* monoclinic Al2HfF8 (space group C2/m, no. 12): evGW@r2SCAN calculated band gap 7.58 eV
* Tl2AsGeH (space group P21/m): vdW-DF-cx calculated band gap 0.00 eV